First-principles data

We ran r2SCAN with HSE06 band edges on a tantalum-for-zirconium substitution (TaZr) in ordered Hf₀.₅Zr₀.₅O₂ (space group P2₁, #4) (chemically ordered alloy) (remark: spin-orbit coupling matters here, and is left out; less sure for a partly filled d or f shell; the host's gap may be too narrow; this method missed its lab check) and found that its transition level ε(−1/−3) measured from the VBM is 5.10 eV and its transition level ε(−1/−3) measured down from the CBM is 0.60 eV.
We ran DFT (r2SCAN) on a niobium-for-aluminum substitution (NbAl) in α-alumina (space group R-3c, #167) (total magnetic moment 1 μB for q = +1 and 2 μB for q = 0) (remark: this method missed its lab check) and found that its transition level ε(+1/0) measured from the VBM is 3.99 eV and its transition level ε(+1/0) measured down from the CBM is 3.16 eV.
We ran PBEsol on r2SCAN geometries on nickel interstitial in amorphous In₂O₃ (averaged over cells with only the lowest-energy site of each counted) (remark: not checked against measurements; a learned potential made the glass; charge or spin leaves the guest in some cells; an electronic state is unsure; this method may prefer other sites; a charge between them is left out, as it didn't stay on the guest; inside a band) and found that its transition level ε(+2/−1) measured from the VBM is 1.04 eV.
We ran DD-RSH-CAM on interstitial zinc (Znᵢ) in zircon (ZrSiO₄) (remark: a lower state may be missing; this method missed its lab check) and found that its transition level ε(+2/+1) measured from the VBM is 6.03 eV, its transition level ε(+2/+1) measured down from the CBM is 1.97 eV, its transition level ε(+1/0) measured from the VBM is 6.83 eV and its transition level ε(+1/0) measured down from the CBM is 1.17 eV.